Formula & Symmetry & Method & Shear modulus (Hill average) [GPa] & Young's modulus (Hill average) [GPa] \\
\hline
BaPI & Cc & PBE & 9.08 & 24.44 \\